Calculated properties

formula  symmetry  case  functional  result
La3GeSe2  C2/m  silicon incorporated on the germanium sublattice (Si_{Ge}), 1-in-5 replacement  DFT-r2SCAN  lattice constant a 7.555 angstrom; lattice constant b 13.13 angstrom; cell length c 4.379 angstrom; ⟨d⟩ from the doped site to its 6 NNs 3.042 angstrom; atomic volume change ΔΩ/Ω0 -0.050 %
Mo3Nb2Ti  Cmm2  -  DFT (LDA)  density of states within about 0.2 eV of the Fermi energy 1.018 states/eV per atom
Pb5STe4  C2/m  -  PET-MAD-S 1.6 (machine-learned potential)  ΔEf -0.5 eV/atom
ZnCN2 (zinc cyanamide)  R-3m  -  DFT (LDA)  me* 0.70 m0